DFT results

According to PBEsol on rescaled r2SCAN geometries, the Ni-C pair (Ni on Cu's site and interstitial C) in Cu [Fm-3m] (108-site supercell) (remark: not checked against measurements; only an order of magnitude, with no vibrational entropy) has a log₁₀ Keq for the pairing reaction X + Y ⇌ XY at 100 °C (dilute limit, concentrations normalized per host atom) of 7.6 and a log₁₀ Keq for the pairing reaction X + Y ⇌ XY at 400 °C (dilute limit, concentrations normalized per host atom) of 4.6.
According to PBEsol on rescaled r2SCAN geometries, the Cu_Rh-O_i pair in cubic Rh [No. 225] (108-site supercell) (remark: not checked against measurements; only an order of magnitude, with no vibrational entropy) has a log₁₀ Keq for the pairing reaction X + Y ⇌ XY at 100 °C (dilute limit, concentrations normalized per host atom) of 5.7 and a log₁₀ Keq for the pairing reaction X + Y ⇌ XY at 400 °C (dilute limit, concentrations normalized per host atom) of 3.4.